r²SCAN+rVV10 predicts that S6Sm2TbTl3 [C2/m] has a ΔHf of -1.72 eV atom⁻¹.